r2SCAN meta-GGA predicts that hafnium diphosphide (No. 62) has a bulk modulus K of 137 GPa.
r2SCAN meta-GGA predicts that IrErP (No. 62) has a bulk modulus K of 178 GPa.
DFT (PBEsol) gives CaGe (No. 63) a bulk modulus K of 51 GPa.
r²SCAN+U gives Sr16V7MoO32 (P-1) a bulk modulus K of 135 GPa.